## Ga3N2As (P63mc, No. 186), manganese atom occupying a gallium lattice site (next to 4 N), on 1 of 24 sublattice sites
DFT-PBEsol results
remark: doubtful: the moment doesn't fit the electron count, so bands are partly filled on this k-mesh
M_tot per cell: 5.101 μB
largest on-site spin moment: 3.905 μB

## CdInSbSe (R3m), Zn substituting for Cd, 1 in 7
r2SCAN+SOC results
remark: doubtful: it includes the strain energy of another functional's geometry
substitutional energy: 0.2 eV

## MgCdTe2 (Pmc21, No. 26), zinc atom occupying a magnesium lattice site, on 1 of 8 sublattice sites
HSE06+SOC results
computed largest spacing between adjacent energy levels near the Fermi level: 2.051 eV
computed highest occupied to lowest unoccupied eigenvalue gap: 2.051 eV

## YTaO4 (yttrium tantalate) (Pmn21, No. 31), neutral missing yttrium atom, 24-atom simulation cell
DFT-HSE06 results
avg. 1NN radial relaxation around the defect (+ outward, − inward): 0.101 Å
maximum host-atom displacement: 0.503 Å